Simulation summary

hexagonal Ga1 Ge1 Mg4 Pt2(112̄0) (space group P6̄m2) (t_film = 10.9 Å) was studied in rMS-RPBEl, where its E_vac − EF equals 4.1 eV. A slab model of the (101̄1) surface of Nb2 Ni6 Ta5 (ca. 8 Å thick, in the ordered crystal's own setting, outermost Nb sites occupied by Ti) was studied in r²SCAN (remark: doubtful), where its E_vac − EF equals 4.3 eV. Within r2SCAN+SOC, monoclinic C6 Mo2 Ti3 W1(100) (space group C2/m) (t_film = 9.2 Å) is found to have an E_vac − EF of 3.9 eV. Within HSE, the (311) surface of Y3Al (space group Pm-3m) (8.5 Å film) is found to have an E_vac − EF of 3.1 eV. Within optB88-vdW, the (110) surface of Zr4CN (space group I41md) (10.8 Å film) is found to have an E_vac − EF of 3.2 eV. The (110) surface of RuRhAl2 (space group Fm-3m) (6.3 Å film) was studied in MVS, where its E_vac − EF equals 4.7 eV. Within optB86b-vdW, the (010) surface of MoCr (space group Cmmm) (6.4 Å film) is found to have an E_vac − EF of 4.9 eV. A slab model of the (010) surface of Pd2 S2 Y7 (ca. 15 Å thick, in the ordered crystal's own setting, outermost Y sites occupied by La) was studied in GGA-PBEsol, where its E_vac − EF equals 3.4 eV. monoclinic At1 Ba2 N2(010) (space group C2/c) (t_film = 6.6 Å) was studied in GGA-PBEsol, where its E_vac − EF equals 2.2 eV. hexagonal Bi1 Ga3(101̄0) (space group P6₃/mmc) (t_film = 5.7 Å) was studied in GGA-PBEsol, where its E_vac − EF equals 4.3 eV. hexagonal Ge1 Hf4 N2 P1(112̄0) (space group P6̄m2) (t_film = 6.6 Å) was studied in GGA-PBEsol, where its E_vac − EF equals 3.8 eV. orthorhombic Ru1 Ta5(010) (space group Cmmm) (t_film = 13.7 Å) was studied in r²SCAN, where its E_vac − EF equals 4.8 eV. Within HSE, the (10-11) surface of Ga2Al3 (space group R-3m) (7.5 Å film) is found to have an E_vac − EF of 4.2 eV. The (111) surface of Rh3Ni (space group Pm-3m) (6.4 Å film) was studied in r²SCAN (remark: doubtful), where its E_vac − EF equals 5.0 eV. Within r2SCAN+SOC, cubic Al2 Ir1 Rh1(110) (space group Fm3̄m) (t_film = 4.2 Å) is found to have an E_vac − EF of 5.0 eV. orthorhombic Ag1 Cu5(110) (space group Amm2) (t_film = 6.7 Å) was studied in GGA-PBEsol, where its E_vac − EF equals 4.4 eV.